## NaInGeO4 in I-4
GGA-PBEsol results
atomic volume: 16.2 Å^3/atom

## Nb2Zn in I4/mmm
GGA-PBEsol results
bulk modulus B0: 167 GPa

## Mg2LaS3 in P-3m1
PET-OMat-S (machine-learned potential) results
atomic volume: 20.4 Å^3/atom

## MnAlGe in I4mm
GGA-PBEsol results
ΔHf: -0.25 eV atom⁻¹

## YAlO3 in Pnma, +2.4% [100] uniaxial strain
HSE06+BSE results
refractive index at 589 nm including excitonic effects: 2.028
experiment: unstrained YAlO3 (Pnma): refractive index = 1.95 (298 K, Ce-activated)

## SrPbTe2 in R-3m, using the SrCaTe2 cell parameters
B3LYP results
calculated direct gap Eg,dir: 2.589 eV

## KC in Immm
HSE06+BSE results
binding energy Eb of the lowest-energy direct exciton: 1.736 eV
energy of the first bright exciton: 3.772 eV
refractive index at 589 nm including excitonic effects: 1.751

## Ca2ZrPbO6 in R3
r²SCAN results
electron band mass: 0.71 mₑ

## Sr2SbH in P4/nmm
DFT-LDA results
atomic volume: 25.4 Å^3/atom

## AuZn5 in P-62m
GGA-PBEsol results
lowest zone-centre optic mode frequency (negative when imaginary): 87.02 1/cm

## Pb2Zn2SeSTe2 in Pm, on the lattice of Pb2Sn2SeSTe2
DD-RSH-CAM+SOC results
remark: doubtful: a control may not isolate what it is meant to, or may not be quite as described
calculated direct gap Eg,dir: 1.034 eV

## MnFe2ZnN in P4/mmm, biaxial ε∥ = -1%, (110) plane
DFT-LDA results
calculated energy band gap: 0.00 eV

## ZrV4W in F-43m
optB88-vdW results
atomic volume: 15.2 Å^3/atom

## NaLi2AsBr6 in R-3
r²SCAN results
remark: without LO-TO splitting
highest phonon wavenumber at q = 0 (without LO–TO splitting): 287 1/cm

## Cs2LiAgThO4 in Cm
mTASK results
calculated energy band gap: 4.07 eV

## KScO2 in P6_3/mmc
r²SCAN results
static εr: 15.1

## CaYIr4 in F-43m, biaxial ε∥ = +3%, (001) plane
r²SCAN results
atomic volume: 18.3 Å^3/atom

## AgScGeO4 in I-4
r²SCAN results
calculated density: 4.216 g/cm³
mean NN distance: 1.876 Å
unit-cell parameter a: 5.255 Å
cell length c: 8.256 Å
mean distance d_avg of the 4 nearest atoms from the Sc site: 1.980 Å

## TiPt6Pd in P4/mmm, biaxial ε∥ = -2%, (001) plane
EAM (force field) results
lowest zone-centre optic mode frequency (negative when imaginary): 65.20 1/cm

## SrPt2Hg3 in P6/mmm, [0001], [11-20] shear strain component = +3.38%
r²SCAN results
calculated energy band gap: 0.00 eV

## Pb2AlNbO6 in Pmm2
GGA-PBEsol results
transverse acoustic velocity vT in polycrystalline form: 3.193 km/s
Debye characteristic temperature from elastic data: 459.5 K

## Sr3Ag2Mg2P4 in P-3m1
GGA-PBEsol results
calculated energy band gap: 0.21 eV

## α-quartz GeO2, biaxial ε∥ = +1.5%, (0001) plane
DFT-LDA results
E(ε) − E(0): 1.387 meV per atom
⟨σ∥⟩ (tension positive): 1.137 GPa

## Ti2Co2Ag in Immm
GGA-PBEsol results
atomic volume: 13.9 Å^3/atom